Computed values

| Crystal | Symmetry | Method | Result |
|---|---|---|---|
| Fe3Ni4 | C2/m, no. 12 | GGA-PBE | density of states N(E) averaged over approximately E_F ± 0.2 eV 0.957 states/eV per atom; spin polarization near the Fermi level -65.17 %; maximum spin magnetic moment on a single atom 2.675 μB |
| CoIrNi2Si4 | Pm, no. 6 | GGA-PBE | density of states N(E) averaged over approximately E_F ± 0.2 eV 0.368 states/eV per atom |